iron monosilicide (space group C2/m, no. 12), (401) facet | DFT (r2SCAN) | γ_surf: 1.83 J m-2
FeNi2 (space group Immm), (051) surface | DFT (r2SCAN) | γ_surf: 2.44 J m-2
cubic double perovskite Ba2BiSbO6, (111) facet | DFT (r2SCAN) | γ_surf: 0.78 J m-2
Al2Ge2O7 (space group P-1, no. 2), (-143) facet | DFT (r2SCAN) | γ_surf: 1.28 J m-2
boron subphosphide (space group R-3m, no. 166), (12-32) facet | DFT (r2SCAN) (remark: may be polar) | γ_surf: 3.10 J m-2
Sc3Fe2RuGa9 intermetallic (space group P4/mmm, no. 123), (110) facet | DFT (r2SCAN) | γ_surf: 1.35 J m-2
aluminum titanium molybdenum nitride AlTiMo3N6 (space group P6322, no. 182), (11-20) facet | DFT-PBEsol | γ_surf: 2.30 J m-2
Li2Mn2GeO5 (space group Imm2, no. 44), (110) facet | DFT (r2SCAN) | γ_surf: 0.85 J m-2
YFe3Co2 intermetallic (space group P6/mmm, no. 191), (11-20) facet | DFT (r2SCAN) | γ_surf: 2.02 J m-2
nitrogen(IV) oxide (space group P-1, no. 2), (01-1) facet | r2SCAN+rVV10 | γ_surf: 0.19 J m-2
PdPb2Se (space group R-3m), (11-26) surface | r2SCAN+rVV10 | γ_surf: 0.57 J m-2
LiGaSiSe4 (space group Pc, no. 7), (001) facet | DFT (r2SCAN) | γ_surf: 0.46 J m-2
barium cobaltate (space group Pm-3m, no. 221), (210) facet | DFT (r2SCAN) (remark: perhaps lowered by a distortion) | γ_surf: 0.58 J m-2
Ta2NbCo9 (space group R-3m), (01-12) surface | DFT (r2SCAN) | γ_surf: 2.62 J m-2
HfOs3B (space group Pm-3m), (111) surface | DFT-PBEsol | γ_surf: 3.05 J m-2
BaSrRe2O6 (space group Fm-3m), (331) surface | DFT (r2SCAN) (remark: may be polar) | γ_surf: 1.46 J m-2
Nd2NiPtO6 (space group P21/c), (010) surface | DFT (r2SCAN) | γ_surf: 1.67 J m-2
Ba4P2S (space group I-42d), (321) surface | r2SCAN+rVV10 | γ_surf: 0.71 J m-2
Mn3Al5 intermetallic (space group I4/mmm, no. 139), (116) facet | DFT (r2SCAN) | γ_surf: 1.49 J m-2
Y2CrC2 (space group Pnma), (011) surface | DFT (r2SCAN) | γ_surf: 1.62 J m-2
epsilon-indium(II) selenide (space group P-6m2, no. 187), (11-24) facet | r2SCAN+rVV10 | γ_surf: 0.71 J m-2
Gd2CrNiSi4 (space group Pmmn), (011) surface | DFT (r2SCAN) | γ_surf: 1.50 J m-2
Fe9Si (space group I41/a), (301) surface | DFT (r2SCAN) | γ_surf: 2.58 J m-2
LaVMnB6 (space group Imm2), (110) surface | DFT (r2SCAN) | γ_surf: 2.25 J m-2